Calculations on an O vacancy close to the interface between Al$_2$O$_3$ and the cation-terminated (001) surface of In$_{0.5}$Ga$_{0.5}$As (0.1 Å deep in In$_{0.5}$Ga$_{0.5}$As, from interface 1 at its cation-terminated top (001) face bordering Al$_2$O$_3$) with TASK (remark: one site in one model; one charge is only metastable; the same calculation in HSE06 missed its lab check) yield a (+2/+1) charge transition level above the VBM of In$_{0.5}$Ga$_{0.5}$As of -0.48 eV, a (+2/0) charge transition level above the VBM of In$_{0.5}$Ga$_{0.5}$As of -0.50 eV, a (+1/0) charge transition level above the VBM of In$_{0.5}$Ga$_{0.5}$As of -0.53 eV, a (0/-1) charge transition level above the VBM of In$_{0.5}$Ga$_{0.5}$As of 3.03 eV, a (0/-2) charge transition level above the VBM of In$_{0.5}$Ga$_{0.5}$As of 2.06 eV and a (-1/-2) charge transition level above the VBM of In$_{0.5}$Ga$_{0.5}$As of 1.09 eV.